First-principles data

DFT (r2SCAN) run on NiLa3Si3 (011) surface in Imm2, No. 44, La termination above La, Si and Si finished: WF = 2.6 eV
DFT (r2SCAN) run on Ni2TiAl in Fm-3m, (111) surface, ending in half a plane of Ni over Al finished: WF = 4.1 eV
DFT (r2SCAN) run on NiAs-type PdSb (10-10) surface, Sb termination above 2 Pd finished: WF = 4.7 eV
DFT (r2SCAN) run on Co3Hf2Si4 (001) surface in Pbcn, No. 60, Hf termination above Si finished: WF = 3.2 eV